According to r²SCAN + spin-orbit coupling, CaCO<sub>3</sub>-IIIb has a valence spin splitting of 0.00 meV, a valence spin splitting coefficient α of 0.00 eV Å, a conduction spin splitting of 0.00 meV and a conduction spin splitting coefficient α of 0.00 eV Å.
According to r²SCAN + spin-orbit coupling, PtSnSe<sub>4</sub> (#10) has a valence spin splitting of 0.00 meV, a valence spin splitting coefficient α of 0.00 eV Å, a conduction spin splitting of 0.00 meV and a conduction spin splitting coefficient α of 0.00 eV Å.
At the r²SCAN + spin-orbit coupling level, ScWN<sub>3</sub> (#11) shows a valence spin splitting of 0.00 meV, a valence spin splitting coefficient α of 0.00 eV Å, a conduction spin splitting of 0.00 meV and a conduction spin splitting coefficient α of 0.00 eV Å.
According to r²SCAN + spin-orbit coupling, C<sub>5</sub>H<sub>8</sub>IN<sub>3</sub> (#14) has a valence spin splitting of 0.00 meV, a valence spin splitting coefficient α of 0.00 eV Å, a conduction spin splitting of 0.00 meV and a conduction spin splitting coefficient α of 0.00 eV Å.
According to r²SCAN + spin-orbit coupling, Ca<sub>2</sub>SiS<sub>4</sub> (#70) has a valence spin splitting of 0.00 meV, a valence spin splitting coefficient α of 0.00 eV Å, a conduction spin splitting of 0.00 meV and a conduction spin splitting coefficient α of 0.00 eV Å.
According to r²SCAN + spin-orbit coupling, La<sub>4</sub>N<sub>2</sub>Te<sub>3</sub> (#62) has a valence spin splitting of 0.00 meV, a valence spin splitting coefficient α of 0.00 eV Å, a conduction spin splitting of 0.00 meV and a conduction spin splitting coefficient α of 0.00 eV Å.
At the r²SCAN + spin-orbit coupling level, CsK<sub>3</sub>As<sub>2</sub>O<sub>5</sub> (#8) shows a valence spin splitting of 0.00 meV and a conduction spin splitting of 0.00 meV.
According to r²SCAN + spin-orbit coupling, BaCdPF (#129) has a valence spin splitting of 0.00 meV, a valence spin splitting coefficient α of 0.00 eV Å, a conduction spin splitting of 0.00 meV and a conduction spin splitting coefficient α of 0.00 eV Å.
At the r²SCAN + spin-orbit coupling level, C<sub>15</sub>H<sub>8</sub>N<sub>2</sub>OS (#4) shows a valence spin splitting of 0.00 meV and a conduction spin splitting of 0.00 meV.
At the r²SCAN + spin-orbit coupling level, Y<sub>2</sub>AgCuO<sub>4</sub> (#187) shows a valence spin splitting of 8 meV and a conduction spin splitting of 0.00 meV.
According to r²SCAN + spin-orbit coupling, Rb₂UF₈ (Imm2, no. 44) has a valence spin splitting of 15 meV, a valence spin splitting coefficient α of 0.09 eV Å and a conduction spin splitting of 10 meV.
According to r²SCAN + spin-orbit coupling, BaTaF₇ (P2₁/c, no. 14) has a valence spin splitting of 0.00 meV, a valence spin splitting coefficient α of 0.00 eV Å, a conduction spin splitting of 0.00 meV and a conduction spin splitting coefficient α of 0.00 eV Å.
At the r²SCAN + spin-orbit coupling level, ZrS<sub>3</sub> (#11) shows a valence spin splitting of 0.00 meV, a valence spin splitting coefficient α of 0.00 eV Å, a conduction spin splitting of 0.00 meV and a conduction spin splitting coefficient α of 0.00 eV Å.
At the r²SCAN + spin-orbit coupling level, AlCl5 (Cm) shows a valence spin splitting of 0.00 meV and a conduction spin splitting of 0.00 meV.
According to r²SCAN + spin-orbit coupling, Rh(NH<sub>3</sub>)<sub>3</sub>Cl<sub>3</sub> (#11) has a valence spin splitting of 0.00 meV, a valence spin splitting coefficient α of 0.00 eV Å, a conduction spin splitting of 0.00 meV and a conduction spin splitting coefficient α of 0.00 eV Å.
According to r²SCAN + spin-orbit coupling, AcZnPa<sub>2</sub>N<sub>5</sub> (#140) has a valence spin splitting of 0.00 meV, a valence spin splitting coefficient α of 0.00 eV Å, a conduction spin splitting of 0.00 meV and a conduction spin splitting coefficient α of 0.00 eV Å.
At the r²SCAN + spin-orbit coupling level, Bi(TeO3)I (P21/c) shows a valence spin splitting of 0.00 meV, a valence spin splitting coefficient α of 0.00 eV Å, a conduction spin splitting of 0.00 meV and a conduction spin splitting coefficient α of 0.00 eV Å.
According to r²SCAN + spin-orbit coupling, NaMgPO<sub>4</sub> (#62) has a valence spin splitting of 0.00 meV, a valence spin splitting coefficient α of 0.00 eV Å, a conduction spin splitting of 0.00 meV and a conduction spin splitting coefficient α of 0.00 eV Å.
At the r²SCAN + spin-orbit coupling level, Y<sub>6</sub>NiI<sub>10</sub> (#2) shows a valence spin splitting of 0.00 meV, a valence spin splitting coefficient α of 0.00 eV Å, a conduction spin splitting of 0.00 meV and a conduction spin splitting coefficient α of 0.00 eV Å.
At the r²SCAN + spin-orbit coupling level, BaSrPdO3 (Imm2) shows a valence spin splitting of 4 meV, a valence spin splitting coefficient α of 0.12 eV Å, a conduction spin splitting of 0.00 meV and a conduction spin splitting coefficient α of 0.26 eV Å.
According to r²SCAN + spin-orbit coupling, Ra<sub>2</sub>LuBiO<sub>6</sub> (#225) has a valence spin splitting of 0.00 meV, a valence spin splitting coefficient α of 0.00 eV Å, a conduction spin splitting of 0.00 meV and a conduction spin splitting coefficient α of 0.00 eV Å.
According to r²SCAN + spin-orbit coupling, AcPdI (#166) has a valence spin splitting of 0.00 meV, a valence spin splitting coefficient α of 0.00 eV Å, a conduction spin splitting of 0.00 meV and a conduction spin splitting coefficient α of 0.00 eV Å.
According to r²SCAN + spin-orbit coupling, C4H4N4O (P21/c) has a valence spin splitting of 0.00 meV, a valence spin splitting coefficient α of 0.00 eV Å, a conduction spin splitting of 0.00 meV and a conduction spin splitting coefficient α of 0.00 eV Å.
At the r²SCAN + spin-orbit coupling level, La<sub>5</sub>O<sub>4</sub>F<sub>7</sub> (#5) shows a valence spin splitting of 0.00 meV and a conduction spin splitting of 0.00 meV.